Computed values

1. indium(III) phosphide (F-43m, cubic), Sb_P at the In core of the 30° Shockley partial dislocation, Burgers vector 1/6⟨112⟩, line along ⟨110⟩, glide plane (111), core structure: glide set, with its core atoms paired along the line, one defect per 16.7 Å of line: dielectric-dependent r²SCAN hybrid on r²SCAN geometries (remark: the same calculation in r2SCAN missed its lab check in Si) binding energy to the dislocation (positive if they attract, charge 0) 0.34 eV
2. CO2 adsorbed on Si(100)-(2×1) with one NH2 and one H per dimer, all NH2 on the same side of the row, coverage 0.85 per nm², intact: r²SCAN+rVV10 (remark: not checked against measurements; at best metastable, as a reacted form is lower in r2SCAN+rVV10) adsorption energy (negative if bound) -0.26 eV
3. F-covered α-cristobalite SiO2(101), 4.9 F per nm², etch step (*O)SiF3 + F(g) → *O• + SiF4(g) (F• breaking the last Si-O back bond, from the Si side; once the site has reacted with 2 HF), 1.63 nm² cell: HSE06-D3(BJ)//r²SCAN+rVV10 with a ωB97M-V cluster correction (remark: r2SCAN+rVV10 missed its lab check on barriers; a barrierless path may exist; semilocal DFT tends to lower or remove radicals' barriers) activation barrier (from the adsorbed state) 0.47 eV, transition-state energy (relative to the separated reactants) 0.41 eV, reverse barrier (from the adsorbed products) 1.30 eV, overall barrier (largest rise from any state to a later one, desorption included) 0.47 eV
4. reaction Co(acac)2* → Co(CH3C(O)CHC(CH2)O)(acac)* + H* on Co/Si-terminated CoSi(100) precovered with 20.5 Co per nm², 1.56 nm² cell, acac: acetylacetonate: rev-vdW-DF2 (remark: this method missed its lab check on clean surfaces' barriers) activation barrier from the adsorbed reactant 0.34 eV, energy of the transition state relative to the gas-phase reactant -3.51 eV, energy of the transition state less that on the clean surface, both relative to the gas -1.22 eV